First-principles data

[MS-B86bl] W6IrCo (space group Pm-3): electronic density of states near the Fermi level (within about 0.4 eV) = 0.970 states/eV per atom, spin polarization ratio near the Fermi energy = -6.22 %, maximum atom-resolved spin moment = 1.414 μB
[HSE06] Ti3Si (space group Pm-3n), neutral Ti vacancy, 32-atom supercell: electronic density of states near the Fermi level (within about 0.4 eV) = 0.932 states/eV per atom
[r²SCAN+D3(BJ)] Sr3CaRh8 (space group Cm), neutral Rh vacancy (site 2 of 4), 36-atom supercell (remark: doubtful: the average over energy may be far from the value at the Fermi level itself, and can even change the other way): electronic density of states near the Fermi level (within about 0.4 eV) = 0.965 states/eV per atom
[HSE06] güggenite (MgCu2O3), C atom occupying an O lattice site (4-fold site), 1 in every 24 substituted: electronic density of states near the Fermi level (within about 0.4 eV) = 0.198 states/eV per atom
[PBEsol] Ta2WV3C6 (space group C2/m), neutral vanadium vacancy (site 1 of 2), 24-atom supercell: electronic density of states near the Fermi level (within about 0.4 eV) = 0.429 states/eV per atom
[v2-sregTM] AgCu6 (space group R-3), neutral antisite Cu on the Ag sublattice, 28-atom supercell: electronic density of states near the Fermi level (within about 0.4 eV) = 0.302 states/eV per atom
[r²SCAN+SOC] YPd3AuB (space group P-31m), neutral B vacancy, 36-atom supercell: electronic density of states near the Fermi level (within about 0.4 eV) = 0.344 states/eV per atom
[PBEsol] Hf2Pt3Pd3 (space group P63/mmc), neutral Hf vacancy (site 1 of 2), 32-atom supercell: electronic density of states near the Fermi level (within about 0.4 eV) = 0.497 states/eV per atom
[WC] Zr2PdZn2 (space group P4/mbm): electronic density of states near the Fermi level (within about 0.4 eV) = 0.803 states/eV per atom
[HSE06] AlB2-type hafnium diboride, Pd atom occupying a Hf lattice site, 1 in every 8 substituted: electronic density of states near the Fermi level (within about 0.4 eV) = 0.125 states/eV per atom
[SCAN] HfCo2 (space group Fd-3m), neutral Co vacancy, 24-atom supercell: electronic density of states near the Fermi level (within about 0.4 eV) = 0.719 states/eV per atom, spin polarization ratio near the Fermi energy = -18.98 %, total spin moment per cell = 14.22 μB, maximum atom-resolved spin moment = 1.241 μB
[HISS] Pd25Ge9 (space group P-3), Pt atom occupying a Pd lattice site (next to 3 Ge and 9 Pd), 1 in every 25 substituted: electronic density of states near the Fermi level (within about 0.4 eV) = 0.310 states/eV per atom
[HSE06] Ir3Cu (space group C2/m): electronic density of states near the Fermi level (within about 0.4 eV) = 0.540 states/eV per atom
[HSE06] PdNi3In6 (space group P3m1): electronic density of states near the Fermi level (within about 0.4 eV) = 0.264 states/eV per atom
[PBEsol] CoNi4Cu3 (space group P2/m), neutral antisite Ni on the Co sublattice, 32-atom supercell: electronic density of states near the Fermi level (within about 0.4 eV) = 1.264 states/eV per atom, spin polarization ratio near the Fermi energy = -44.78 %, total spin moment per cell = 11.6 μB, maximum atom-resolved spin moment = 1.754 μB
[r2SCAN] In2AsSb (space group P4/nmm), Si substituting for As, 1 in 8: electronic density of states near the Fermi level (within about 0.4 eV) = 0.353 states/eV per atom